DFT results

compound  space group  case  theory  mass per unit volume [g/cm³]  mean nearest-neighbour distance [angstrom]  a [angstrom]  lattice parameter c [angstrom]  Pb–neighbour distance averaged over the 6 closest atoms [angstrom]  Ge–neighbour distance averaged over the 6 closest atoms [angstrom]
tetragonal PbGeSn₂S₂Se₂  P4/mmm  3/3 SL  LDA  6.462  2.783  4.069  34.42  2.914  2.836